Calculated properties

Crystal & Space group & Theory & Remark & Mixing enthalpy with respect to P$\bar{6}$2m SrAgZn and P$\bar{6}$2m SrCuZn [meV per atom] \\
\hline
intermetallic Sr$_{6}$Cu$_{5}$AgZn$_{6}$ & P$\bar{6}$ & PET-OMat-S (machine-learned potential) & doubtful: the cell and its end members may not have kept one structure & -0.879 \\